DFT results

ZrCo6P4 (P-6m2) | DFT-r2SCAN | mass density 7.623 g/cm³ | mean nearest-neighbor separation 2.241 angstrom | a 6.441 angstrom | length of lattice vector c 3.448 angstrom | average first-shell bond length around the Co site 2.493 angstrom